Calculated properties

compound & symmetry & case & method & remark & result \\
\hline
rutile WO2 & P42/mnm & (100) surface, 12.5 Å film & GGA-PBE & - & mean nearest-neighbor separation 1.951 Å; geometric slab thickness excluding atomic radii 12.61 Å; shortest interatomic contact 1.882 Å \\
Co2AsI & P-6m2 & (11-20) surface, 9.0 Å film & GGA-PBEsol & - & mean nearest-neighbor separation 2.371 Å; geometric slab thickness excluding atomic radii 8.035 Å; shortest interatomic contact 2.251 Å \\
L21 Au₂InLu (110) & - & 7.4-Å-thick slab & GGA-PBE & - & mean nearest-neighbor separation 2.978 Å; geometric slab thickness excluding atomic radii 5.376 Å; shortest interatomic contact 2.938 Å \\
FeSbV (110) & F4̄3m, No. 216 & 6.1-Å-thick slab & GGA-PBEsol & doubtful & mean nearest-neighbor separation 2.388 Å; geometric slab thickness excluding atomic radii 4.429 Å; shortest interatomic contact 2.268 Å \\
zinc-blende cadmium(II) sulfide (110) & F4̄3m, No. 216 & 18.6-Å-thick slab & GGA-PBEsol & - & mean nearest-neighbor separation 2.499 Å; geometric slab thickness excluding atomic radii 16.85 Å; shortest interatomic contact 2.452 Å \\
rutile CrO2 & P42/mnm & (100) surface, 4.4 Å film & GGA-PBEsol & - & mean nearest-neighbor separation 1.782 Å; geometric slab thickness excluding atomic radii 3.868 Å; shortest interatomic contact 1.776 Å \\
InAl4P3As2 & R3m & (11-20) surface, 6.0 Å film & GGA-PBE & - & mean nearest-neighbor separation 2.398 Å; geometric slab thickness excluding atomic radii 4.699 Å; shortest interatomic contact 2.333 Å \\
GeS₂Sn & P2₁/m, No. 11 & two-dimensional crystal, 1L nanosheet & rev-vdW-DF2 & - & mean nearest-neighbor separation 2.500 Å; geometric thickness (center to center of the outermost atoms) 8.271 Å; a-axis lattice constant 3.866 Å; b-axis lattice constant 4.299 Å \\
MnRbTe₂ (100) & I4̄m2, No. 119 & 4.3-Å-thick slab & GGA-PBEsol & - & mean nearest-neighbor separation 2.773 Å; geometric slab thickness excluding atomic radii 5.101 Å; shortest interatomic contact 2.453 Å \\
GaO₆SbSr₂ (100) & I4/m, No. 87 & 5.5-Å-thick slab & r²SCAN & - & mean nearest-neighbor separation 1.991 Å; geometric slab thickness excluding atomic radii 4.944 Å; shortest interatomic contact 1.787 Å \\
Br₄Cr₃O₄V & - & two-dimensional crystal & GGA-PBE & - & mean nearest-neighbor separation 2.150 Å; geometric thickness (center to center of the outermost atoms) 5.417 Å; a-axis lattice constant 6.684 Å; b-axis lattice constant 7.718 Å; mean interatomic distance between vanadium and its 4 nearest neighbouring atoms 2.045 Å; mean interatomic distance between chromium and its 4 nearest neighbouring atoms 2.029 Å \\
HfPtS₂Se₂ (110) & Imm2, No. 44 & 10.6-Å-thick slab & GGA-PBE & - & mean nearest-neighbor separation 2.458 Å; geometric slab thickness excluding atomic radii 8.427 Å; shortest interatomic contact 2.390 Å \\
CdHgTe₂ (112̄0) & P3m1, No. 156 & 4.6-Å-thick slab & GGA-PBEsol & - & mean nearest-neighbor separation 2.726 Å; geometric slab thickness excluding atomic radii 2.796 Å; shortest interatomic contact 2.725 Å \\
NiRuTa₄ (100) & I422, No. 97 & 6.3-Å-thick slab & GGA-PBE & - & mean nearest-neighbor separation 2.564 Å; geometric slab thickness excluding atomic radii 4.401 Å; shortest interatomic contact 2.512 Å \\
Rb3BrI2 & P4/mmm & (110) surface, 6.0 Å film & GGA-PBEsol & - & mean nearest-neighbor separation 3.553 Å; geometric slab thickness excluding atomic radii 3.205 Å; shortest interatomic contact 3.405 Å \\
AlSc₂ (101̄0) & P6₃/mmc, No. 194 & 8.4-Å-thick slab & GGA-PBEsol & - & mean nearest-neighbor separation 2.833 Å; geometric slab thickness excluding atomic radii 7.100 Å; shortest interatomic contact 2.706 Å \\